Computed values

| Formula | Symmetry | Case | Theory | Remark | Result |
|---|---|---|---|---|---|
| Gd3ScO | Pm-3m | -1.2% biaxial strain in the (001) plane | rMS-RPBEl | not the ground state | DOS within ~0.2 eV of EF 0.890 states/eV per atom; spin polarization P close to the Fermi level -24.70 %; maximum site-projected spin moment 6.988 μB |
| CrSbF6 | R-3 | - | PET-OMat-S (machine-learned potential) | without LO-TO splitting | highest phonon wavenumber at q = 0 (without LO–TO splitting) 543 cm-1 |
| Zn2LaCu | F-43m | - | r2SCAN | - | crystallographic density Dx 7.172 g/cm^3; average nearest-neighbour interatomic distance 2.926 angstrom; unit cell dimension a 6.758 angstrom; average nearest-neighbor distance at the 8-coordinate Zn site 2.926 angstrom |
| TaNiSi | F-43m | at 15 GPa | HSE06 | - | wavenumber of the lowest-lying optical phonon at the Brillouin zone centre (negative if imaginary) 268.4 cm-1 |
| Ta3Pd2 | I4/mmm | +2% biaxial strain in the (001) plane | SevenNet-0 (machine-learned potential) | - | wavenumber of the lowest-lying optical phonon at the Brillouin zone centre (negative if imaginary) 75.52 cm-1 |
| Cd2Hg4STe5 | P3m1 | - | r2SCAN | without LO-TO splitting | highest phonon wavenumber at q = 0 (without LO–TO splitting) 262 cm-1 |
| GaS | R-3m | +2.25% shear strain between [1-100] and [0001] | rev-vdW-DF2 | - | strain energy per atom 0.317 meV atom⁻¹; σ_shear 0.195 GPa |
| AgAuSn8 | C222 | - | SevenNet-0 (machine-learned potential) | doubtful: the cell and its end members may not have kept one structure | alloy formation enthalpy from the Ccce parent compounds AuSn4 and AgSn4 0.955 meV atom⁻¹ |
| La2TeH4 | R-3m | - | r2SCAN | - | θD^el 346.9 K |
| PtNiGe2Si2 | R-3m | +2.4% uniaxial strain along [0001] | r2SCAN | - | DOS within ~0.2 eV of EF 0.325 states/eV per atom; strain energy per atom 1.642 meV atom⁻¹; uniaxial stress (tension positive) 1.433 GPa |
| CdZn2In2O6 | R3m | +3% biaxial strain in the (11-20) plane, other dimensions held | r2SCAN+D3(BJ)-ATM | - | theoretical smallest direct gap 0.759 eV |
| In3BiTe4 | I4/mmm | - | PBEsol | - | G_VRH 13.32 GPa; polycrystalline Young's modulus (Hill) 36.39 GPa; elastic tensor component C11 83.52 GPa; elastic tensor component C12 34.15 GPa; elastic tensor component C13 27.14 GPa; elastic tensor component C33 68.70 GPa |